First-principles data

| crystal | system | functional | remark | density of states at the Fermi level in cation plane 7 [per eV per cation] | density of states at the Fermi level in cation plane 8 [per eV per cation] |
|---|---|---|---|---|---|
| wurtzite Al0.67Sc0.33N(0001) film sandwiched between two Pt(111) electrodes under short-circuit boundary conditions | 8 cation planes thick, ordered alloy with zigzag chains of the rarer cation, fcc Pt strained to fit the film, abrupt single-domain model, polarized from bottom to top, with one added H atom in the top electrode, one per 55 Å², neutral cell, planes counted from the interface that the polarization points away from | r2SCAN+rVV10 | not checked against measurements | 0.0088 | 0.016 |
| orthorhombic (Pca2_1) Hf0.5Zr0.5O2(001) ferroelectric capacitor with Ti-terminated TiN(111) electrodes at zero bias | 8 cation planes thick, ordered alloy, rock-salt TiN strained to fit the film, abrupt single-domain model, polarization counted from cubic fluorite, polarized from bottom to top, with one added H atom between cation planes 7 and 8 from the bottom, one per 79 Å², neutral cell, planes counted from the interface that the polarization points away from | r2SCAN+rVV10 | not checked against measurements; the film became distorted at an interface | 0.037 | 0.27 |